Calculated properties

Task: estimate the DFT-r2SCAN result for zinc telluride (ZnTe) (space group R3m).
Answer: calculated smallest valence-to-conduction band gap at the same k-point 1.812 eV
Measurements on ZnTe (F-43m) find a band gap of 2.26 eV (bulk).